PET-OMat-S (machine-learned potential) run on Ti4Mn16Al3Ga in P-43m finished: bulk modulus B_0 = 186 GPa
MACE-MPA-0 (machine-learned potential) run on orthorhombic Sc4Cu4Al4In3Sn in Immm finished: bulk modulus B_0 = 79 GPa